Computed values

r2SCAN run on PaVB4 in #65 finished: largest atom-resolved magnetic moment = 0.71 Bohr magnetons, spontaneous magnetization = 0.00 T, magnitude of the spin polarisation P at the Fermi energy = 0.00 %, energy gain of the FM state over the most stable alternative spin configuration = -36 meV per magnetic atom